Computed values

compound & system & method & remark & mean reaction energy per molecule [eV] & reaction energy of putting back the most weakly held molecule [eV] \\
\hline
amorphous Si$_3$N$_4$, surface groups: 4.3 NH$_2$/nm² + 4.3 NH/nm² & full inhibitor layer of methanesulfonic acid (bound by MeSO3H + NH2* → CH3SO3* + NH3), A = 1.16 nm², θ = 3.4 molecules nm⁻² & HSE06-D3(BJ)//r2SCAN+rVV10 & r2SCAN+rVV10 missed its lab check on layers' densities and losses; one patch of a glass that a learned potential made; the slab has a lower form & -1.01 & -0.89 \\
clean Mo(110) surface & full inhibitor layer of (dimethylamino)trimethylsilane (bound by SiMe3(NMe2) → SiC5H14N* + ½ H2), A = 1.54 nm², θ = 2.0 molecules nm⁻² & optB88-vdW//r2SCAN+rVV10 & r2SCAN+rVV10 missed its lab check on layers' densities and losses & -1.29 & -1.17 \\
clean W(110) surface & full inhibitor layer of butanal (bound by butanal → C4H7O* + ½ H2), A = 1.48 nm², θ = 4.0 molecules nm⁻² & optB88-vdW//r2SCAN+rVV10 & r2SCAN+rVV10 missed its lab check on layers' densities and losses & -1.86 & -1.69 \\
amorphous SiO2 with 4.1 OH per nm² & full inhibitor layer of dichlorodimethylsilane (bound by SiMe2Cl2 + H* → SiC2H6Cl* + HCl), 1.45 nm² cell, 2.8 molecules per nm² & ωB97M-V//r2SCAN+rVV10 & r2SCAN+rVV10 missed its lab check on layers' densities and losses; one patch of a glass that a learned potential made; the slab has a lower form; this layer may not form & -0.45 & -0.40 \\
amorphous Al$_2$O$_3$ with 7.2 OH per 100 Å² of surface & full inhibitor layer of methoxytrimethylsilane (bound by SiMe3(OMe) + H* → SiC3H9* + CH4O), A = 1.11 nm², θ = 2.7 molecules nm⁻² & ωB97M-V//r2SCAN+rVV10 & r2SCAN+rVV10 missed its lab check on layers' densities and losses; one patch of a glass that a learned potential made; sensitive to the site; the slab has a lower form; this layer may not form & -0.56 & -0.59 \\
clean TiN(100) & full inhibitor layer of pivalic acid (bound by tBuCOOH → C5H9O2* + ½ H2), A = 1.78 nm², θ = 3.9 molecules nm⁻² & r2SCAN+rVV10 & this method missed its lab check on layers' densities and losses; its electronic state is in doubt & -2.42 & -1.04 \\
aminated monoclinic HfO2(001), with 3.8 bridging NH2 and 3.8 bridging OH per nm² & full inhibitor layer of aniline (bound by aniline + NH2* → C6H6N* + NH3), 1.06 nm² cell, 3.8 molecules per nm² & HSE06-D3(BJ)//r2SCAN+rVV10 & r2SCAN+rVV10 missed its lab check on layers' densities and losses; the slab has a lower form & -0.26 & -0.37 \\
clean C54-TiSi$_2$(001) & full inhibitor layer of trimethoxy(propyl)silane (bound by Si(nPr)(OMe)3 → SiC5H13O2* + CH3O*), A = 1.57 nm², θ = 1.3 molecules nm⁻² & rev-vdW-DF2//r2SCAN+rVV10 & r2SCAN+rVV10 missed its lab check on layers' densities and losses; sensitive to the site; the slab has a lower form & -2.64 & -2.65 \\
clean Ru(0001) surface & full inhibitor layer of 1-hexyne (bound by BuCCH → C6H9* + ½ H2), A = 1.57 nm², θ = 6.3 molecules nm⁻² & optB88-vdW//r2SCAN+rVV10 & r2SCAN+rVV10 missed its lab check on layers' densities and losses & -2.31 & -1.79 \\
amorphous MoO$_3$ with an OH density of 4.1 nm⁻², as a model of native Mo oxide & full inhibitor layer of acetic acid (bound by AcOH + OH* → C2H3O2* + H2O), A = 1.46 nm², θ = 4.1 molecules nm⁻² & ωB97M-V//r2SCAN+rVV10 & r2SCAN+rVV10 missed its lab check on layers' densities and losses; one patch of a glass that a learned potential made; the full layer is unfavourable at 200 °C and 100 Pa & 0.15 & 0.47 \\
bare Si-Co-Si-terminated CoSi$_2$(111) surface & full inhibitor layer of butanethiol (bound by BuSH → C4H9S* + H*), A = 1.10 nm², θ = 3.6 molecules nm⁻² & RPBE//r2SCAN+rVV10 & r2SCAN+rVV10 missed its lab check on layers' densities and losses & -0.59 & 0.10 \\
amorphous TiO$_2$ with 4.1 OH per 100 Å² of surface & full inhibitor layer of bis(dimethylamino)dimethylsilane (bound by SiMe2(NMe2)2 + H* → SiC4H12N* + C2H7N), A = 1.46 nm², θ = 2.0 molecules nm⁻² & HSE06-D3(BJ)//r2SCAN+rVV10 & r2SCAN+rVV10 missed its lab check on layers' densities and losses; one patch of a glass that a learned potential made & -1.45 & -1.25 \\